rock-salt SnSb (Fm-3m) by r²SCAN => minimum principal-axis plasma energy ħω_p,min 8.68 eV, α_sol (flat surface) 16 %, localised surface plasmon Q factor (−ε_1/ε_2) for 633 nm light 1.35, reflectance at 633 nm 83 %, luminous transmittance in daylight (10 nm film) 14 %
NaBa2N (No. 164) by r2SCAN+rVV10 => minimum principal-axis plasma energy ħω_p,min 1.08 eV, α_sol (flat surface) 58 %, localised surface plasmon Q factor (−ε_1/ε_2) for 1550 nm light 1.03, reflectance at 1550 nm 72 %, reflectance difference between polarizations at 1550 nm 46 points
CaSn (No. 63) by r²SCAN => minimum principal-axis plasma energy ħω_p,min 2.29 eV, α_sol (flat surface) 59 %, localised surface plasmon Q factor (−ε_1/ε_2) for 555 nm light 0.00, reflectance at 555 nm 47 %, luminous transmittance in daylight (10 nm film) 23 %, reflectance difference between polarizations at 555 nm 24 points
1T-Ta2CS2 by r²SCAN => minimum principal-axis plasma energy ħω_p,min 1.03 eV, α_sol (flat surface) 51 %, localised surface plasmon Q factor (−ε_1/ε_2) for 633 nm light 0.00, reflectance at 633 nm 22 %, luminous transmittance in daylight (10 nm film) 59 %